- hcp gold: PBEsol+D3(BJ) (remark: without LO-TO splitting) maximum zone-center phonon frequency (no LO-TO splitting) 161 cm^-1
- dipotassium tritelluride (K2Te3) (Pnma, orthorhombic): rSCAN (remark: doubtful: the k-points may have missed a band edge, or a crossing of bands) computed smallest direct gap 1.088 eV
- ordered Al1.5Ga0.5O3 (Cm, monoclinic), +4.5% biaxial (010) strain at constant perpendicular cell length: r²SCAN lowest q = 0 optical phonon frequency ν_opt (minus sign if imaginary) 149.2 cm^-1
- FeCo3 (Pm-3m, cubic): PBEsol density 9.141 g/cc, mean nearest-neighbour distance 2.463 Å, unit cell dimension a 3.483 Å, d_min(Co–any atom) 2.463 Å
- TaW2Mo3C6 (P3m1): revPBE density of states within about 0.4 eV of the Fermi energy 0.286 states/eV per atom
- ordered CsI0.5Br0.5 (Fm-3m, cubic), -0.8% equibiaxial strain in (001): PBEsol (remark: without LO-TO splitting) maximum zone-center phonon frequency (no LO-TO splitting) 72 cm^-1
- Y2C2IBr, 2D slab, uniaxial ε = -1% along the shortest lattice translation: PBE in-plane lateral strain 0.110 %
- KBiZr2O6 (P4/mmm, tetragonal): r²SCAN (remark: doubtful) mh* (harmonic average over directions) 1.747 m_e